Computed values

We ran r2SCAN+rVV10 on a short-circuited Mo(110)/Hf$_{0.5}$Zr$_{0.5}$O$_{2}$(001)/Mo(110) capacitor with a polar Pca2_1 film (8 cation planes thick, ordered alloy, bcc Mo strained to fit the film, abrupt single-domain model, polarization counted from cubic fluorite) (remark: not checked against measurements) and found that its out-of-plane electric field in the film (negative when opposite to the polarization) is -1.2 MV/cm.